PbTbCuSe3 in Pnma / DFT-r2SCAN / formation energy from the elements: -1.19 eV atom⁻¹
MnHfN2 in No. 141 / DFT-r2SCAN / formation energy from the elements: -1.33 eV atom⁻¹
CsYTeSe in No. 160 / r2SCAN+rVV10 / formation energy from the elements: -1.82 eV atom⁻¹
Sc2Ti4Ga3C3 in No. 15 / DFT-r2SCAN / formation energy from the elements: -0.84 eV atom⁻¹
La3CoGe in No. 11 / DFT-r2SCAN / formation energy from the elements: -0.39 eV atom⁻¹
MgAgAs-type HoAuSn / DFT-r2SCAN / formation energy from the elements: -0.97 eV atom⁻¹
La2PdPtAl2 in Pmc21 / DFT-r2SCAN / formation energy from the elements: -0.98 eV atom⁻¹
NiRh2In3 in No. 164 / DFT-r2SCAN / formation energy from the elements: -0.36 eV atom⁻¹
BaAg2Bi2O6 in No. 12 / DFT-r2SCAN / formation energy from the elements: -1.10 eV atom⁻¹
Na7O2Br3 in No. 139 / DFT-r2SCAN / formation energy from the elements: -1.60 eV atom⁻¹
C17H14Cu2I2NP in P-1 / r2SCAN+rVV10 / formation energy from the elements: -0.01 eV atom⁻¹
Na2CdOTe in No. 123 / DFT-r2SCAN / formation energy from the elements: -1.14 eV atom⁻¹